monoclinic GaAlO3, +3.6% isotropic strain within the (010) plane / r²SCAN+D3(BJ)-ATM / lowest ω_opt(Γ) (< 0 if imaginary): 124.3 cm⁻¹
monoclinic ordered Ta0.5Nb0.5N (C2/m), +1.5% isotropic strain within the (001) plane / DFT (PBEsol) / average DOS within approximately ±0.2 eV of the Fermi level: 0.191 states/eV per atom / E_strain: 9.601 meV per atom / average in-plane stress (tensile positive): 9.996 GPa
monoclinic ordered In0.5Ga0.5N (Cm), uniaxial [010] strain of +1.5%, laterally clamped / GFN1-xTB (tight binding) / E_strain: 1.441 meV per atom / σ (uniaxial, tension positive): 2.038 GPa
zinc-blende BN, uniaxial [110] strain of -1.2% / DFT (PBE) / density: 3.494 g/cm³ / average nearest-neighbor distance: 1.559 Å / shortest center-to-vertex distance in the B coordination polyhedron: 1.559 Å / maximum first-shell B–neighbour separation r_max: 1.570 Å / mean ε_trans: 0.126 %; vs experiment: unstrained BN (cubic, F-43m): density 3.48 g/cm³ (theoretical full density)
trigonal ordered Cd0.5Zn0.5S (P3m1), -3% isotropic strain within the (0001) plane / DFT (PBE) (remark: without LO-TO splitting) / highest phonon wavenumber at q = 0 (without LO–TO splitting): 336 cm⁻¹
rhombohedral ordered Ga0.5Al0.5Sb (R3m), +3.38% [1-100]/[11-20] shear strain / DFT (PBEsol) / E_strain: 3.354 meV per atom / shear component of the stress tensor: 1.101 GPa
monoclinic Zr4Ni2In5 (P2/m) / DFT (PBE) / lattice parameter a: 7.520 Å / length of lattice vector b: 3.339 Å / unit-cell parameter c: 9.061 Å / conventional-cell β: 94.50 °
hexagonal Ta3Ni3Ge2Si (P-6) / MACE-MPA-0 (machine-learned potential) / VRH shear modulus G: 82.31 GPa / Young's modulus E in the Hill approximation: 216.6 GPa / C11: 265.1 GPa / C12: 135.0 GPa / C13: 172.2 GPa / C33: 289.2 GPa
rhombohedral LaNi3B4O12 (R32) / DFT (PBEsol) / average DOS within approximately ±0.4 eV of the Fermi level: 0.294 states/eV per atom / electron spin polarization in an energy window around E_F: 80.48 % / maximum spin magnetic moment on a single atom: 0.818 μB
MoFe2Al (Fm-3m) / WC (remark: not the ground state) / total magnetic moment per atom: 0.2 Bohr magnetons per atom
AuInSn (Cm) / DFT (PBEsol) / average DOS within approximately ±0.2 eV of the Fermi level: 0.418 states/eV per atom
zinc-blende Si0.5Sn0.5 / DFT (PBEsol) / V/N: 27 Å³/atom
monoclinic HfW2TaO8 (P2/m) / BLYP / average DOS within approximately ±0.4 eV of the Fermi level: 0.483 states/eV per atom
GeSb2Te4, sheet / HSE06 hybrid DFT / E_vac − E_CBM: 4.1 eV
rhombohedral ordered Mg0.2Zn0.8S (R3m) / DFT-LDA / calculated min. direct gap: 2.199 eV
Sr2TaHfO6 (P4/mmm), at 5 GPa / r2SCAN meta-GGA / lattice parameter a: 5.710 Å / unit-cell parameter c: 4.036 Å / density: 7.957 g/cm³ / average nearest-neighbor distance: 2.173 Å / average distance from the Hf site to its 6 nearest neighbors: 2.035 Å